Computed values

gaseous Y(mmp)3, mmp: 1-methoxy-2-methyl-2-propoxo by PBE0-D3(BJ) -> shortest Y-O distance (centre to ligand) 2.109 Å, longest Y-O distance (centre to ligand) 2.506 Å, intrinsic atomic orbital charge on the central Y 1.33 e, Bader charge on the central Y 2.25 e